CrNbSe4, sheet
functional: HSEsol
total magnetic moment per atom: 0.48 μ_B/atom

Ni3Fe, (111) film, about 8 Å thick, with Pt for the outermost Ni
functional: PBE
total magnetic moment per atom: 1.08 μ_B/atom

CrCdSe2 (R3m, rhombohedral)
functional: PBEsol
total magnetic moment per atom: 1.00 μ_B/atom

WCr3Ta4N8 (P-6m2, hexagonal)
functional: MS2
total magnetic moment per atom: 0.25 μ_B/atom

FeNi, film, in (001) orientation,, slab thickness ca. 9 Å, Miller indices {110} in the underlying cubic lattice, Cu substitution at the outermost Fe positions
functional: PBE
total magnetic moment per atom: 1.31 μ_B/atom

MnP2GeSe6 (C2, monoclinic), 2D form, 2-layer-thick film
functional: rev-vdW-DF2
total magnetic moment per atom: 0.50 μ_B/atom

CoFe3 (Immm, orthorhombic)
functional: PBEsol
total magnetic moment per atom: 2.30 μ_B/atom
measured: CoFe3 (phase not stated): saturation moment per atom = 2.5 μB (approximate peak value of Fe-Co alloys near this composition)

RhBaSrO4 (I4mm, tetragonal)
functional: SCAN
remark: doubtful
total magnetic moment per atom: 0.15 μ_B/atom

Heusler TiCo2Sn (Fm-3m)
functional: r2SCAN+rVV10
total magnetic moment per atom: 0.50 μ_B/atom
measured: saturation moment per atom = 0.49 μB (full Heusler)

(11-20) NiCoRu surface (P3m1, trigonal), film 5.1 angstroms in thickness
functional: r2SCAN
total magnetic moment per atom: 1.18 μ_B/atom

CoZrH3 (Cmcm, orthorhombic)
functional: PBE
total magnetic moment per atom: 0.14 μ_B/atom

(001) ZnMnTe2 surface (Pnnm, orthorhombic), film 8.3 angstroms in thickness
functional: PBE
total magnetic moment per atom: 1.16 μ_B/atom

Heusler AlNi2Mn
functional: PBEsol
total magnetic moment per atom: 1.00 μ_B/atom

FeCoMnNi (P4mm)
functional: r2SCAN
total magnetic moment per atom: 2.37 μ_B/atom
measured: FeCoMnNi (fcc, Fm-3m): saturation moment per atom = 0.19 μB (as-cast, not at 0 K)

bcc Fe (Im-3m), (001) surface, 21.3 Å film
functional: PBE
total magnetic moment per atom: 2.42 μ_B/atom

CoFeB (Fmmm, orthorhombic)
functional: r2SCAN
total magnetic moment per atom: 1.19 μ_B/atom

(10-10) NiPd surface (R-3m, rhombohedral), film 5.4 angstroms in thickness
functional: PBEsol
total magnetic moment per atom: 0.59 μ_B/atom

(10-10) PdFe surface (R-3m, rhombohedral), film 5.5 angstroms in thickness
functional: PBE
total magnetic moment per atom: 1.67 μ_B/atom

TiV2MoO8 (P-1)
functional: HSE06
total magnetic moment per atom: 0.33 μ_B/atom

(100) NiCoZrSi2 surface (I-4m2, tetragonal), film 7.4 angstroms in thickness
functional: PBEsol
total magnetic moment per atom: 0.00 μ_B/atom

(11-20) CoRh surface (P-6m2, hexagonal), film 7.9 angstroms in thickness
functional: LDA
total magnetic moment per atom: 1.15 μ_B/atom

(10-10) NiAs-type CrTe surface, film 14.0 angstroms in thickness
functional: PBE
total magnetic moment per atom: 1.85 μ_B/atom

Ni3MgK4F12 (Im-3m, cubic)
functional: r2SCAN
remark: not the ground state
total magnetic moment per atom: 0.30 μ_B/atom

MnCdV2O7 (C2)
functional: PBEsol+U
remark: not the ground state
total magnetic moment per atom: 0.45 μ_B/atom

FeCo, film, in (110) orientation,, thickness ~10 Å, Hf replacing the outermost Fe atoms
functional: PBE
total magnetic moment per atom: 1.32 μ_B/atom

Fe3PtPdNi (Amm2), (010) surface, 7.4 Å film
functional: PBEsol
total magnetic moment per atom: 1.68 μ_B/atom

(010) Fe2Co surface (Cmmm, orthorhombic), film 5.9 angstroms in thickness
functional: LDA
total magnetic moment per atom: 2.29 μ_B/atom

VSe2 (P-3m1, trigonal), 2D form, thickness 1 layer
functional: r2SCAN
remark: not the ground state
total magnetic moment per atom: 0.33 μ_B/atom

NbTaV2O8 (Pm, monoclinic)
functional: LDA
total magnetic moment per atom: 0.28 μ_B/atom

GaFe3Mn3As (P-4m2, tetragonal)
functional: PBE
total magnetic moment per atom: 1.49 μ_B/atom

(100) TaCrO4 surface (Cmmm, orthorhombic), film 9.8 angstroms in thickness
functional: PBE
total magnetic moment per atom: 0.50 μ_B/atom

PdIrCo3 (P2/m)
functional: PBEsol
remark: doubtful
total magnetic moment per atom: 1.16 μ_B/atom